Simulation summary

## (100)-oriented Pd7ScAs2 surface in #139, film thickness 4.0 Å
DFT-r2SCAN results
density of states within about 0.2 eV of the Fermi level: 0.510 states/eV per atom